Calculated properties

We ran DFT-PBEsol on ordered Sn0.25Ge0.25Si0.5O2 [Immm] and found that its ΘD (elastic) is 789.0 K. We ran PET-OMAD-S (machine-learned potential) on CaCuPt4 [Cmmm] and found that its atomic volume is 17.1 Å3/atom.